Computed values

1. In2GaAlP4 (space group P3m1, trigonal), (11-20) facet, film thickness 10.1 Å: HSE06@PBE valence band maximum below the vacuum level 5.80 eV
2. anatase HfO2, (0 0 1) facet, film thickness 10.5 Å: HSE06@PBE valence band maximum below the vacuum level 7.15 eV
3. Ga4AsP3 (space group P-43m), Ge substituting for As, 1 in 4: DFT-PBE (remark: doubtful: it includes the strain energy of another functional's geometry) substitutional energy 1.41 eV
4. Au2In3Sn (space group R3m, rhombohedral), arsenic replacing tin, sublattice concentration 1/4: DFT-PBE N(E) within ~0.4 eV of E_F 0.354 states/eV per atom